Calculated properties

Compound & Case & Functional & d(Si_ads–H_surf), shortest [Å] \\
\hline
Ge(100)-(2×1) with two H per dimer, one on each dimer atom & SiH4 adsorbed, cell footprint 1.28 nm² & r2SCAN+rVV10 & 2.99 \\
Si(100)-(2×1) with two H per dimer, one on each dimer atom & Si2Cl6 adsorbed, cell footprint 1.18 nm² & r2SCAN+rVV10 & 2.76 \\